Simulation summary

r2SCAN+U predicts that Na3Ni2ScO6 (C2/m) has a density-of-states mass of conduction electrons of 6.0 mₑ, a N_c at 300 K of 3.7e+20 cm^-3, an energy separation to the next conduction band of the same spin of 0.45 eV, an effective hole mass of 7.1 mₑ, a density of states effective mass of holes of 9.8 mₑ and a valence band effective density of states N_v at 300 K of 7.7e+20 cm^-3.
r²SCAN predicts that KBiMgF6 (P-31c) has a density-of-states mass of conduction electrons of 1.4 mₑ, a N_c at 300 K of 4.3e+19 cm^-3, a splitting between the lowest and second-lowest conduction bands of 0.23 eV, an effective hole mass of 11 mₑ, a density of states effective mass of holes of 23 mₑ and a valence band effective density of states N_v at 300 K of 2.7e+21 cm^-3.